Computed values

In23ZnBeAg7As16Se16 (space group #1) by HSEsol => heat of formation -0.44 eV per atom
NdMg12 intermetallic (space group #139) by r²SCAN => heat of formation -0.06 eV per atom
PbTiSnO6 (space group Pca21) by r2SCAN+rVV10 => heat of formation -2.11 eV per atom
ZrGa6BeCu16B8S32 (space group #81) by r2SCANh => heat of formation -0.64 eV per atom
ScRe4N3 (scandium rhenium nitride) (space group #187) by r²SCAN => heat of formation -0.47 eV per atom
PbLi2GeS3 (space group #160) by r²SCAN => heat of formation -0.83 eV per atom
LuY3Ti4O14 (lutetium yttrium titanium oxide) (space group #166) by r²SCAN => heat of formation -3.63 eV per atom
Pd5Te8 (palladium telluride) (space group #164) by r2SCAN+rVV10 => heat of formation -0.33 eV per atom
LaSmAl2O6 (space group Pmn21) by r²SCAN => heat of formation -3.60 eV per atom
Hg3Pt2Ir3Te6 (mercury platinum iridium telluride) (space group #63) by r²SCAN => heat of formation -0.22 eV per atom
W2Ge3Si (space group #115) by r²SCAN => heat of formation 0.00 eV per atom
dinickel boride (space group #205) by r²SCAN => heat of formation -0.16 eV per atom [observed: Ni2B (tetragonal, I4/mcm): formation enthalpy -63.8 kJ/mol (298 K)]
NaAlS2 (sodium aluminum sulfide) (space group #166) by r²SCAN => heat of formation -1.38 eV per atom
CoNiBeAl intermetallic (space group #216) by r²SCAN => heat of formation -0.44 eV per atom
KPtCuC4 (potassium platinum copper carbide) (space group #67) by r2SCAN+rVV10 => heat of formation -0.03 eV per atom
LiCuGa2O4 (lithium copper gallium oxide) (space group #7) by HSE06 => heat of formation -1.71 eV per atom